| compound | symmetry | method | remark | magnetic moment [μB per atom] |
|---|---|---|---|---|
| K2SiP2 | Ibam | LAK | - | 0.00 |
| ZrMnRu2 | Fm-3m | DFT (r2SCAN) | - | 0.00 |
| Mn2NiAl | P4/mmm | DFT (PBE) | - | 0.00 |
| BaSrGdNbO6 | F-43m | DFT (r2SCAN) | the magnetic order is undecided | 0.70 |
| Ra2AcNbO6 | C2/m | hybrid DFT (HSE06) | - | 0.00 |
| TeO3 | P41 | DFT (PBE) | - | 0.00 |
| Cu2GaSiPS3 | Pmn21 | DFT (r2SCAN) | - | 0.00 |
| Rb2MnI4 | P21/m | r²SCAN+U | the magnetic order is undecided | 0.00 |
| Ca4AgPSe2 | Cmmm | DFT (r2SCAN) | - | 0.00 |
| Hf6NiPd2 | I4/mcm | DFT (PBE) | - | 0.00 |
| Ti4VAlTe2 | I4/mcm | DFT (r2SCAN) | - | 0.00 |
| MnGa4 | Im-3m | DFT (PBE) | - | 0.00 |
| V2Ir6B | Fm-3m | DFT (r2SCAN) | - | 0.25 |
| Tl2BiF5 | C2/c | DFT (PBE) | - | 0.00 |
| Co9NiH2 | R-3m | DFT (r2SCAN) | the magnetic order is undecided | 1.36 |
| BaAg2SnS4 | I-42m | hybrid DFT (HSE06) | - | 0.00 |
| PdTeS | Pca21 | r²SCAN+rVV10 | - | 0.00 |
| MgPtAl2 | Cmcm | DFT (r2SCAN) | - | 0.00 |
| Zn2WPN5 | Cc | DFT (r2SCAN) | - | 0.00 |
| CsCoO2 | Immm | r²SCAN+U | - | 0.00 |
| K5Cu7P4 | P-3m1 | DFT (r2SCAN) | - | 0.00 |
| BeSiO3 | Ibca | DFT (r2SCAN) | - | 0.00 |
| YOsB2 | Pnma | DFT (r2SCAN) | - | 0.00 |
| Cs2MnF6 | Fm-3m | DFT (PBE) | - | 0.33 |